[DFT-PBE] Si₄TiWZr₂ (space group Pm, No. 6): DOS within ~0.2 eV of E_F = 0.578 states/eV per atom
[MACE-MPA-0 (machine-learned potential)] K₂O₂Zn (space group Immm, No. 71): formation energy from the elements = -1.3 eV per atom
[DFT-PBEsol] TiSi2O6 (space group C2), +1% biaxial strain in the (100) plane: reciprocal of the direction-averaged inverse hole effective mass = 2.626 mₑ, strain energy = 0.065 meV per atom, ⟨σ_∥⟩ (tension positive) = 0.407 GPa
[SevenNet-l3i5 (machine-learned potential)] CSi₇ (space group Pmm2, No. 25): bulk modulus B_0 = 94 GPa